| Compound | Case | Theory | Remark | C-H bond distance [Å] | C-O bond distance [Å] | Vertical position with respect to the top non-H surface atom prior to adsorption [Å] |
|---|---|---|---|---|---|---|
| hydroxylated anatase TiO2(001) at a terminal OH coverage of 4.7 nm⁻² | C atom (in C11H19O2Ti; bonded to 3 H and O) of the adsorbed product of the step O-Ti(C5Me5)(OMe)2* + H2O → O-Ti(C5Me5)(OH)(OMe)* + MeOH (earlier: Ti(C5Me5)(OMe)3 binds at O-H and loses OMe as MeOH), adsorbate coverage of 0.78 per nm² | r2SCAN+rVV10 | the real surface's full reconstruction is left out; the product may have lower forms | 1.09 | 1.40 | 2.1 |